Task: estimate the PET-OMAD-S (machine-learned potential) result for a (110)-oriented surface of zinc-blende copper(I) chloride [F4̄3m, No. 216] (3.8 Å film).
Answer: surface energy 0.10 J/m2

Task: estimate the LDA result for the (111) surface of AuCu3-type ScIn3 [Pm-3m] (12.9 Å film) (remark: doubtful: it includes the strain energy of another functional's geometry).
Answer: surface energy 0.82 J/m2

Task: estimate the PBEsol result for a (010)-oriented surface of Ta₂O₅ (tantalum pentoxide) [Cmmm, No. 65] (19.5 Å film).
Answer: surface energy 0.74 J/m2

Q: What does PBE give for the (100) surface of Ga3Al2P3As2 [Imm2] (3.9 Å film) (remark: doubtful: it includes the strain energy of another functional's geometry)?
A: The surface energy is 0.61 J/m2.